| Formula | Case | Method | Remark | Si-Cl distance in the transition state (breaking bond) [Å] | Magnitude of the transition state's imaginary frequency (rigid slab) [cm-1] | Net Bader charge on the adsorbate in the transition state [e] | Zero-point correction to the forward barrier [eV] |
|---|---|---|---|---|---|---|---|
| the reaction SiH3Cl* → SiH3* + Cl* on Ni/Si-terminated NiSi(111) precovered with 1.9 dmap per nm² | 1.54 nm² cell, dmap: 1-dimethylamino-2-propoxide | rev-vdW-DF2 | the layer has a lower arrangement that the search missed; the barrier may be too low, as DFT didn't follow the whole path | 3.55 | 35 | -0.68 | -0.01 |
| Si2Cl6* dissociation to SiCl2SiCl3* + Cl* on the (111) face of Si-terminated NiSi2 carrying 5.2 CO per nm² | 1.15 nm² surface supercell | rev-vdW-DF2 | the surface itself rearranges | 2.19 | 81 | -0.30 | -0.02 |
| Cl elimination from adsorbed SiCl4 to adsorbed SiCl3 on Si-terminated PtSi(011) (lattice axes b < a < c) carrying 10.1 Pt/nm² | 1.58 nm² surface supercell | rev-vdW-DF2 | - | 2.12 | 75 | 0.00 | -0.02 |
| the reaction SiCl4* → SiCl3* + Cl* on Si-terminated CoSi2(111) precovered with 2.7 Me-amd per nm² | 1.49 nm² cell, Me-amd: N,N'-dimethylacetamidinate | rev-vdW-DF2 | the layer has a lower arrangement that the search missed; the barrier may be too low, as DFT didn't follow the whole path | 2.44 | 151 | -0.79 | -0.06 |